| Formula | Space group | Case | Functional | E$_{latt}$ (HSE06+MBD) [kJ/mol] |
|---|---|---|---|---|
| AsF5 | P63/mmc | scheme: MBD, parts: molecules | HSE06+MBD | 28.7 |